Experiment gives SiC (4H, P63mc) a density of 3.2 g/cm³. PBE gives SiC (#156) a calculated density of 3.120 g/cm³, a mean distance to the closest neighbouring atom of 1.796 angstrom, a lattice parameter along the a axis of 2.798 angstrom, a unit-cell parameter c of 9.445 angstrom and a C-site bond length averaged over the 4 nearest neighbours of 1.767 angstrom.

r2SCAN gives ZnSnN2 (#31) a calculated density of 6.453 g/cm³ and a mean distance to the closest neighbouring atom of 2.035 angstrom.

PBE gives Mg4HfSiO8 (#12) a calculated density of 4.675 g/cm³, a mean distance to the closest neighbouring atom of 1.913 angstrom, a lattice parameter along the a axis of 10.44 angstrom, a unit-cell parameter b of 5.971 angstrom, a unit-cell parameter c of 6.022 angstrom and a conventional unit cell angle β of 125.2 degrees.

PBE predicts that Ba4CdO5 (#139) has a calculated density of 5.920 g/cm³, a mean distance to the closest neighbouring atom of 2.499 angstrom, a lattice parameter along the a axis of 3.922 angstrom, a unit-cell parameter c of 27.05 angstrom and a Cd-site bond length averaged over the 2 nearest neighbours of 2.311 angstrom.

PBE predicts that Al3N2As (#156) has a calculated density of 3.648 g/cm³, a mean distance to the closest neighbouring atom of 1.999 angstrom, a lattice parameter along the a axis of 3.322 angstrom, a unit-cell parameter c of 8.755 angstrom and an As-site bond length averaged over the 4 nearest neighbours of 2.388 angstrom.

r2SCAN predicts that Ga4AsSb3 (#38) has a calculated density of 5.462 g/cm³, a mean distance to the closest neighbouring atom of 2.562 angstrom, a lattice parameter along the a axis of 4.262 angstrom, a unit-cell parameter b of 8.523 angstrom, a unit-cell parameter c of 12.04 angstrom and a Ga-site bond length averaged over the 4 nearest neighbours of 2.610 angstrom.

PBE predicts that NiAl2B6 (R-3m) has a calculated density of 3.919 g/cm³, a mean distance to the closest neighbouring atom of 1.924 angstrom, a lattice parameter along the a axis of 5.193 angstrom, a unit-cell parameter c of 9.659 angstrom and a Ni-site bond length averaged over the 12 nearest neighbours of 2.361 angstrom.

r2SCAN gives Li2RhAl (#216) (+1.2% uniaxial strain along [110]) a calculated density of 4.494 g/cm³, a mean distance to the closest neighbouring atom of 2.570 angstrom, a min. Li–1NN distance of 2.567 angstrom, a longest Li bond length in the first coordination shell of 2.601 angstrom and an average strain perpendicular to the loading direction of -0.300 %.